DFT results

| Crystal | Symmetry | Functional | Remark | Calculated band gap [eV] |
|---|---|---|---|---|
| Rb2SbTbTe4 | P2/m | HSE | 4f levels left out | 1.7 |